Computed values

We ran DFT-r2SCAN on TiAu$_{2}$ (space group I4/mmm) (-2.4% (100) biaxial strain) (remark: without LO-TO splitting) and found that its highest phonon wavenumber at q = 0 (without LO–TO splitting) is 234 cm^-1.

We ran SevenNet-l3i5 (machine-learned potential) on Mg$_{3}$Sc$_{2}$Au$_{2}$Zn (space group P$\bar{4}$m2) (remark: without LO-TO splitting) and found that its highest phonon wavenumber at q = 0 (without LO–TO splitting) is 254 cm^-1.

We ran BEEF-vdW on double perovskite strontium aluminum tantalate (remark: without LO-TO splitting) and found that its highest phonon wavenumber at q = 0 (without LO–TO splitting) is 827 cm^-1.

When ZnTlAsSe (space group R3m) is calculated with DFT-PBEsol (remark: without LO-TO splitting), the highest phonon wavenumber at q = 0 (without LO–TO splitting) is 219 cm^-1.